Computed values

We ran DFT-HSE06 on SrSeF6 [C2/m] (remark: doubtful) and found that its m_h* (harmonic average over directions) is 1.307 mₑ. When KCd2InSe4 [I-42m] (+1% biaxial strain in the (001) plane) is calculated with DFT-PBEsol (remark: doubtful: it relaxed to a cell whose proportions differ from the given one's by over 8%), the minimum optical phonon frequency ω_min at the Γ point (imaginary modes negative) is 33.15 1/cm. When CaTe6Zn5 [No. 156] is calculated with DFT-r2SCAN, the m_h* (harmonic average over directions) is 0.407 mₑ. We ran PBEsol+DMFT on Fe2Ga2S5 [No. 164] (uniaxially strained by -1.2% along [11-20]) (remark: not the ground state) and found that its highest long-lived on-site d-electron moment in the paramagnetic (PM) phase is 3.763 μ_B and its largest instantaneous d-electron local moment is 3.800 μ_B. We ran DFT-HSE06 on InPt2W [No. 123] (remark: without LO-TO splitting) and found that its maximum zone-center phonon frequency (no LO-TO splitting) is 152 1/cm. When O7Ti2Tl2 [No. 12] is calculated with PBEsol+DMFT, the highest long-lived on-site d-electron moment in the paramagnetic (PM) phase is 0.000 μ_B and the largest instantaneous d-electron local moment is 1.196 μ_B. When F6InSb [No. 148] is calculated with DFT-PBEsol, the ΔE_f is -2.36 eV per atom. When Pb5Se4Te [R-3m] is calculated with DFT-PBEsol, the average volume per atom is 29.3 A^3/atom. We ran r²SCAN+SOC on Ag2B [No. 58] (cell parameters taken from Pt2B) and found that its density of states within about 0.2 eV of the Fermi energy is 0.455 states/eV per atom. We ran DFT (LDA) on MoTe2 [P-6m2] (+3% biaxial strain in the (0001) plane) and found that its strain-induced change in total energy is 20.74 meV per atom and its direction-averaged in-plane stress σ_ip (positive for tension) is 4.031 GPa. When Hg4S3Se [No. 38] is calculated with PET-OMat-S (machine-learned potential), the highest Gamma-point phonon wavenumber of the calculated cell is 254.6 1/cm and the mixing energy relative to HgS and HgSe in the P42/mnm structure is 4.515 meV per atom. We ran optB86b-vdW on CSi2Sn5 [No. 156] (at 8 GPa) and found that its average volume per atom is 23.6 A^3/atom.